DFT results

## Rh
rev-vdW-DF2 results
nearest-neighbour Rh-Rh distance: 2.695 Å